Simulation summary

Al3O6Sc in Cm, neutral O vacancy (next to 2 Al and 1 Sc), supercell size: 30 atoms by DFT (PBE) => average outward relaxation of the first-neighbor shell around the defect -0.018 angstrom, largest host-atom relaxation distance 0.138 angstrom
Bi2O2Se in I4/mmm, neutral O vacancy, supercell size: 25 atoms by DFT (PBEsol) => average outward relaxation of the first-neighbor shell around the defect -0.032 angstrom, largest host-atom relaxation distance 0.035 angstrom
ordered Sn0.2Si0.8C in I-4m2, neutral C vacancy (site 1 of 3), supercell size: 50 atoms by DFT (PBE) => average outward relaxation of the first-neighbor shell around the defect 0.002 angstrom, largest host-atom relaxation distance 0.085 angstrom
PbS2Ta in P63/mmc, neutral Ta on the Pb site, supercell size: 32 atoms by DFT (PBEsol) => average outward relaxation of the first-neighbor shell around the defect -0.338 angstrom, largest host-atom relaxation distance 0.338 angstrom
ordered Si0.5Ge2.5N4 in Pm, neutral N vacancy (site 4 of 8), supercell size: 28 atoms by DFT (PBE) => average outward relaxation of the first-neighbor shell around the defect -0.098 angstrom, largest host-atom relaxation distance 0.118 angstrom
rocksalt SbSc, neutral Sc vacancy, supercell size: 32 atoms by DFT (PBE) => average outward relaxation of the first-neighbor shell around the defect -0.043 angstrom, largest host-atom relaxation distance 0.043 angstrom
4Hb-Se2Ta in P63/mmc, neutral Ta vacancy (site 1 of 2), supercell size: 36 atoms by r²SCAN+D3(BJ) => average outward relaxation of the first-neighbor shell around the defect -0.083 angstrom, largest host-atom relaxation distance 0.098 angstrom
CuAl7 in Pmmm, neutral Al vacancy (site 1 of 4), 32-atom cell by DFT (PBEsol) => average outward relaxation of the first-neighbor shell around the defect -0.065 angstrom, largest host-atom relaxation distance 0.564 angstrom
CaO6PbTi2 in P4mm, neutral Pb on the Ti site (site 1 of 2), supercell size: 40 atoms by DFT (PBEsol) => average outward relaxation of the first-neighbor shell around the defect 0.132 angstrom, largest host-atom relaxation distance 0.169 angstrom
ordered Hf0.5Ti0.5N in Pmmn, neutral N vacancy (next to 2 Hf and 4 Ti), supercell size: 32 atoms by DFT (PBEsol) => average outward relaxation of the first-neighbor shell around the defect 0.076 angstrom, largest host-atom relaxation distance 0.111 angstrom
Hg2Li3Mg3 in P-6m2, neutral Mg on the Li site, supercell size: 24 atoms by DFT (PBEsol) => average outward relaxation of the first-neighbor shell around the defect 0.026 angstrom, largest host-atom relaxation distance 0.067 angstrom
ordered Hf0.5Ti0.5O2 in P21, neutral Hf vacancy, supercell size: 24 atoms by DFT (PBEsol) => average outward relaxation of the first-neighbor shell around the defect 0.263 angstrom, largest host-atom relaxation distance 0.818 angstrom
CdSn2Te3 in P-3m1, neutral Te-on-Cd antisite, 24-atom cell by r2SCAN meta-GGA => average outward relaxation of the first-neighbor shell around the defect 0.121 angstrom, largest host-atom relaxation distance 0.123 angstrom
Al2GaN3 in R3, neutral Al vacancy (site 1 of 2), supercell size: 48 atoms by DFT (PBE) => average outward relaxation of the first-neighbor shell around the defect 0.201 angstrom, largest host-atom relaxation distance 0.245 angstrom
ordered Mg0.25Zn0.75O in P3m1, neutral Mg vacancy (site 2 of 2), supercell size: 48 atoms by DFT (PBEsol) => average outward relaxation of the first-neighbor shell around the defect 0.287 angstrom, largest host-atom relaxation distance 0.577 angstrom
CuPt-ordered GaP0.5As0.5, neutral P on the Ga site (next to 1 As and 3 P), supercell size: 28 atoms by DFT (PBE) => average outward relaxation of the first-neighbor shell around the defect 0.049 angstrom, largest host-atom relaxation distance 0.092 angstrom
Al10MoNb in R-3, neutral Mo vacancy, supercell size: 48 atoms by r2SCAN meta-GGA => average outward relaxation of the first-neighbor shell around the defect 0.014 angstrom, largest host-atom relaxation distance 0.101 angstrom
ordered Ta0.25Nb0.75P in P1, neutral P vacancy (site 1 of 4), supercell size: 24 atoms by DFT (PBEsol) => average outward relaxation of the first-neighbor shell around the defect 0.013 angstrom, largest host-atom relaxation distance 0.043 angstrom
ordered Ta0.25Nb0.75N in P-6m2, neutral N vacancy (next to 6 Nb), supercell size: 32 atoms by r2SCAN meta-GGA => average outward relaxation of the first-neighbor shell around the defect -0.007 angstrom, largest host-atom relaxation distance 0.026 angstrom
OsTa2V in Fm-3m, neutral Os vacancy, supercell size: 32 atoms by DFT (PBE) => average outward relaxation of the first-neighbor shell around the defect -0.069 angstrom, largest host-atom relaxation distance 0.069 angstrom
AsGa3P2 in P3m1, neutral As on the P site (site 2 of 2), supercell size: 24 atoms by DFT (PBEsol) => average outward relaxation of the first-neighbor shell around the defect 0.058 angstrom, largest host-atom relaxation distance 0.080 angstrom
NbMoS4 in R3m, neutral Nb vacancy, 24-atom cell by PBE+D3(BJ) => average outward relaxation of the first-neighbor shell around the defect 0.022 angstrom, largest host-atom relaxation distance 0.068 angstrom
C4HfNbTa2 in C2/m, neutral Hf vacancy, supercell size: 32 atoms by r2SCAN meta-GGA => average outward relaxation of the first-neighbor shell around the defect 0.041 angstrom, largest host-atom relaxation distance 0.127 angstrom
In3GaSe3S in P3m1, neutral Se vacancy (site 2 of 3), 32-atom cell by PBE+D3(BJ) => average outward relaxation of the first-neighbor shell around the defect -0.271 angstrom, largest host-atom relaxation distance 0.278 angstrom